Relaxed structures from a DFT study of MoF6 adsorbed on Si-terminated tetragonal MoSi2(112) precovered with 19.4 Mo per nm²

They can include metastable forms and reference structures, such as a clean host or a free molecule. Learned potentials proposed many of the starting structures, and made any amorphous part.

A slab (F6Mo49Si60), relaxed in rev-vdW-DF2 with the first 48 atoms held:
115
Lattice="12.8556 0 0 -3.222 9.6417 0 0 0 27.5" pbc="T T F"
Si 3.178 3.18 6
Si 9.606 3.18 6
Si -0.039 6.394 6
Si 6.389 6.394 6
Si 3.172 9.608 6
Si 9.6 9.608 6
Si 5.609 2.397 6.673
Si 12.036 2.397 6.673
Si 2.392 5.611 6.673
Si 8.82 5.611 6.673
Si -0.825 8.825 6.673
Si 5.603 8.825 6.673
Mo 1.581 1.583 7.321
Mo 8.009 1.583 7.321
Mo 4.793 4.797 7.321
Mo 11.22 4.797 7.321
Mo 1.576 8.011 7.321
Mo 8.004 8.011 7.321
Si 3.982 0.769 7.968
Si 10.41 0.769 7.968
Si 0.765 3.983 7.968
Si 7.193 3.983 7.968
Si 3.977 7.197 7.968
Si 10.404 7.197 7.968
Si 3.196 3.199 8.641
Si 9.624 3.199 8.641
Si -0.02 6.413 8.641
Si 6.407 6.413 8.641
Si 3.191 9.627 8.641
Si 9.619 9.627 8.641
Mo 5.597 2.385 9.289
Mo 12.024 2.385 9.289
Mo 2.38 5.599 9.289
Mo 8.808 5.599 9.289
Mo -0.836 8.813 9.289
Mo 5.591 8.813 9.289
Si 1.57 1.571 9.937
Si 7.997 1.571 9.937
Si 4.781 4.785 9.937
Si 11.209 4.785 9.937
Si 1.564 7.999 9.937
Si 7.992 7.999 9.937
Si 4 0.787 10.609
Si 10.428 0.787 10.609
Si 0.784 4.001 10.609
Si 7.212 4.001 10.609
Si 3.995 7.215 10.609
Si 10.423 7.215 10.609
Mo 3.184 3.185 11.282
Mo 9.612 3.187 11.261
Mo -0.027 6.408 11.288
Mo 6.392 6.401 11.262
Mo 3.187 9.603 11.277
Mo 9.605 9.624 11.276
Si 5.607 2.372 11.887
Si 12.014 2.388 11.939
Si 2.367 5.586 11.945
Si 8.802 5.611 11.9
Si -0.829 8.817 11.929
Si 5.583 8.794 11.92
Si 11.223 4.814 12.545
Si 8.011 8.026 12.535
Si 1.577 1.605 12.603
Si 8.03 1.563 12.575
Si 4.809 4.773 12.58
Si 1.59 8.023 12.593
Mo 7.226 4.001 13.147
Mo 4.02 0.791 13.2
Mo 10.43 0.796 13.236
Mo 0.773 4.02 13.25
Mo 3.992 7.178 13.218
Mo 10.412 7.248 13.226
Si 12.841 0.003 13.944
Si 3.197 3.191 13.938
Si 9.584 3.169 13.917
Si 6.367 6.402 13.949
Si 3.216 9.551 13.95
Si -0.021 6.422 14.019
Si 5.847 2.367 14.474
Si 8.768 5.758 14.527
Si 5.584 8.777 14.582
Si -0.796 8.87 14.611
Si 11.985 2.438 14.689
Si 2.433 5.576 14.715
Mo 11.117 4.905 15.081
Mo 7.975 8.121 15.104
Mo 1.51 1.677 15.237
Mo 5.013 4.657 15.196
Mo 1.617 8.076 15.243
Mo 8.09 1.432 15.255
Mo 4.008 1.474 15.939
Mo 7.709 3.934 15.916
Mo 10.473 0.716 16.117
Mo 0.708 4.154 16.14
Mo 4.233 6.98 16.068
Mo 10.289 7.24 16.157
Mo 0.169 0.025 16.71
Mo 6.321 0.009 16.698
Mo 10.265 3.125 16.651
Mo 7.143 6.176 16.66
Mo 3.118 3.903 16.784
Mo -0.214 6.552 16.813
Mo -0.353 9.016 17.032
Mo 5.97 2.616 17.074
Mo 5.363 8.76 17.185
Mo -0.278 2.23 17.432
Mo 2.155 6.375 17.352
Mo 9.604 5.392 17.506
Mo 4.916 5.638 18.627
F 6.935 5.972 18.724
F 5.838 3.749 18.782
F 3.488 4.122 18.793
F 5.255 7.72 18.965
F 3.033 6.507 19.161
F 5.048 5.663 20.534
